- Mg₂ScAg (space group P4/mmm): DFT (LDA) (remark: doubtful: it includes the strain energy of another functional's geometry) enthalpy of mixing ΔH_mix from the Pm3̄m end members MgSc and MgAg 13.37 meV/atom